Computed values

compound & space group & system & theory & remark & result & experiment \\
\hline
B2 AuMg & Pm-3m & - & DFT (PBEsol) & - & mean density of states in a window of roughly ±0.2 eV centred on E$_F$ 0.280 states/eV per atom; ⟨v$_F$⟩ 12.96 10⁵ m/s & - \\
Ge2VSbTe5 & P3m1 & - & DFT-LDA & - & mean density of states in a window of roughly ±0.2 eV centred on E$_F$ 0.452 states/eV per atom; degree of spin polarisation around E$_F$ 91.45 %; maximum spin magnetic moment on a single atom 1.967 μB & - \\
InSnTe$_2$ & P4/mmm & - & DFT-LDA & - & mean density of states in a window of roughly ±0.2 eV centred on E$_F$ 0.419 states/eV per atom; ⟨v$_F$⟩ 6.127 10⁵ m/s & - \\
HfSi$_2$W & P$\bar{6}$m2 & - & DFT (r2SCAN) & - & mean density of states in a window of roughly ±0.2 eV centred on E$_F$ 0.418 states/eV per atom; ⟨v$_F$⟩ 4.531 10⁵ m/s & - \\
hexagonal FeTe & P63/mmc & +1% uniaxial strain along [0001] & DFT (r2SCAN) & - & mean density of states in a window of roughly ±0.2 eV centred on E$_F$ 0.834 states/eV per atom; ⟨v$_F$⟩ 3.372 10⁵ m/s; degree of spin polarisation around E$_F$ -38.43 %; maximum spin magnetic moment on a single atom 2.220 μB & unstrained FeTe (P4/nmm): ordered moment = 2.3 μB (for Fe, approximate) \\
MoSi$_6$Ta$_2$ & Immm & - & DFT (PBE) & - & mean density of states in a window of roughly ±0.2 eV centred on E$_F$ 0.275 states/eV per atom & - \\
TaW$_6$ & Fmmm & biaxial ε$_∥$ = -1%, (010) plane & DFT (PBEsol) & - & mean density of states in a window of roughly ±0.2 eV centred on E$_F$ 0.395 states/eV per atom & - \\
hexagonal molybdenum phosphide & - & - & optB88-vdW & - & mean density of states in a window of roughly ±0.2 eV centred on E$_F$ 0.413 states/eV per atom; ⟨v$_F$⟩ 5.897 10⁵ m/s & - \\
Co$_2$Fe$_2$N & P4/mmm & under 10 GPa & vdW-DF-C09 & - & mean density of states in a window of roughly ±0.2 eV centred on E$_F$ 0.961 states/eV per atom; degree of spin polarisation around E$_F$ -23.43 %; maximum spin magnetic moment on a single atom 2.191 μB & - \\
As$_4$Cr$_3$Ru & P2/m & - & DFT (PBEsol) & - & mean density of states in a window of roughly ±0.2 eV centred on E$_F$ 0.627 states/eV per atom; degree of spin polarisation around E$_F$ 9.61 %; maximum spin magnetic moment on a single atom 2.447 μB & - \\
RhCu & Pm-3m & at 12 GPa & PW91 & - & mean density of states in a window of roughly ±0.2 eV centred on E$_F$ 2.001 states/eV per atom; ⟨v$_F$⟩ 2.683 10⁵ m/s & - \\
O$_6$Pb$_2$TaTi & P4/mmm & - & DFT (PBE) & - & mean density of states in a window of roughly ±0.2 eV centred on E$_F$ 0.312 states/eV per atom; degree of spin polarisation around E$_F$ 24.34 %; maximum spin magnetic moment on a single atom 0.403 μB & - \\
CoAg & R-3m & +2.25% uniaxial strain along [0001] & DFT (r2SCAN) & - & mean density of states in a window of roughly ±0.2 eV centred on E$_F$ 0.495 states/eV per atom; ⟨v$_F$⟩ 5.720 10⁵ m/s; degree of spin polarisation around E$_F$ -49.76 %; maximum spin magnetic moment on a single atom 2.032 μB & - \\
holmium arsenide (HoAs) & Fm$\bar{3}$m & - & revTPSS & not the ground state & mean density of states in a window of roughly ±0.2 eV centred on E$_F$ 0.471 states/eV per atom; ⟨v$_F$⟩ 1.399 10⁵ m/s; degree of spin polarisation around E$_F$ -65.68 %; maximum spin magnetic moment on a single atom 3.749 μB & - \\
AsGa$_3$N$_2$ & P3m1 & biaxial ε$_∥$ = +0.5%, (0001) plane & DFT (PBEsol) & - & mean density of states in a window of roughly ±0.2 eV centred on E$_F$ 0.130 states/eV per atom; strain energy E$_s$ 0.295 meV atom⁻¹; direction-averaged in-plane stress σ$_{ip}$ (positive for tension) 1.136 GPa & - \\
PtNi3Ge4 & Pm & - & optB86b-vdW & - & mean density of states in a window of roughly ±0.2 eV centred on E$_F$ 0.313 states/eV per atom & - \\
MoSe$_4$Ta & P$\bar{6}$m2 & - & DFT-LDA & - & mean density of states in a window of roughly ±0.2 eV centred on E$_F$ 0.449 states/eV per atom & - \\
vanadium(III) oxide chloride (VOCl) & Pmmn & biaxial ε$_∥$ = -2.4%, (001) plane & rev-vdW-DF2 & - & mean density of states in a window of roughly ±0.2 eV centred on E$_F$ 0.849 states/eV per atom; degree of spin polarisation around E$_F$ 100 %; maximum spin magnetic moment on a single atom 1.867 μB; strain energy E$_s$ 10.68 meV atom⁻¹; direction-averaged in-plane stress σ$_{ip}$ (positive for tension) -4.202 GPa & unstrained VOCl (orthorhombic, Pmmn): ordered moment = 1.48 μB (for V, 4 K) \\
GeNi$_2$Si & P2$_1$ & biaxial ε$_∥$ = +0.5%, (001) plane & DFT (PBE) & - & mean density of states in a window of roughly ±0.2 eV centred on E$_F$ 0.360 states/eV per atom & - \\
Mn4H5 & P-42m & - & TPSS & - & mean density of states in a window of roughly ±0.2 eV centred on E$_F$ 0.356 states/eV per atom; degree of spin polarisation around E$_F$ -33.80 %; maximum spin magnetic moment on a single atom 3.129 μB & - \\
In2Al2O3S3 & R3 & at 10 GPa & DFT (PBE) & - & mean density of states in a window of roughly ±0.2 eV centred on E$_F$ 0.163 states/eV per atom & - \\
BaHfSiCl & R3m & - & revTPSS & - & mean density of states in a window of roughly ±0.2 eV centred on E$_F$ 0.520 states/eV per atom; ⟨v$_F$⟩ 4.139 10⁵ m/s & - \\
NbWS4 & P-6m2 & +2% uniaxial strain along [11-20], other dimensions held & GFN1-xTB (tight binding) & - & mean density of states in a window of roughly ±0.2 eV centred on E$_F$ 0.760 states/eV per atom; strain energy E$_s$ 3.255 meV atom⁻¹; σ (uniaxial, tension positive) 2.871 GPa & - \\
purple gold (AuAl$_2$) & - & - & DFT (r2SCAN) & - & mean density of states in a window of roughly ±0.2 eV centred on E$_F$ 0.294 states/eV per atom; ⟨v$_F$⟩ 11.22 10⁵ m/s & - \\
barium acetylide (BaC$_2$) & P6/mmm & - & DFT (PBE) & doubtful & mean density of states in a window of roughly ±0.2 eV centred on E$_F$ 0.249 states/eV per atom & - \\
SiSeH2 & P4/mmm & - & WC & - & mean density of states in a window of roughly ±0.2 eV centred on E$_F$ 0.340 states/eV per atom; ⟨v$_F$⟩ 6.533 10⁵ m/s & - \\
manganese(II) telluride (MnTe) & P6$_3$/mmc & under 1 GPa & DFT (PBE) & doubtful & mean density of states in a window of roughly ±0.2 eV centred on E$_F$ 0.385 states/eV per atom & - \\
tetragonal WSi2 & I4/mmm & +2.4% uniaxial strain along [110], other dimensions held & LAK & - & mean density of states in a window of roughly ±0.2 eV centred on E$_F$ 0.067 states/eV per atom & - \\
S$_3$SeTaW & - & free-standing 2D crystal, +1% in-plane uniaxial strain perpendicular to the shortest lattice vector & RPBE & - & mean density of states in a window of roughly ±0.2 eV centred on E$_F$ 0.475 states/eV per atom & - \\
F$_3$HgSr & R3c & - & DFT (PBEsol) & - & mean density of states in a window of roughly ±0.2 eV centred on E$_F$ 0.357 states/eV per atom & - \\
N$_2$NbZr & P$\bar{6}$m2 & - & r²SCAN+rVV10 & - & mean density of states in a window of roughly ±0.2 eV centred on E$_F$ 0.382 states/eV per atom; ⟨v$_F$⟩ 4.223 10⁵ m/s & - \\
B$_4$C$_2$Sn & R3m & - & vdW-DF-cx & - & mean density of states in a window of roughly ±0.2 eV centred on E$_F$ 0.166 states/eV per atom & - \\